Simulation summary

## Ga2O3 (amorphous), Ga atom (bonded to 4 O; to 5 O without the defect; 2.07 Å from the defect) at an O vacancy holding one H (charge +1; as H on metal; the missing O was bonded to 3 Ga; nearest metals Ga at 1.9 Å, Ga at 2.1 Å, Ga at 2.1 Å, Ga at 3.0 Å and Ga at 3.2 Å)
LAK on r2SCAN geometries results
remark: such values missed their lab check; a learned potential made the glass
NQCC C_Q for Ga-71: -24.2 MHz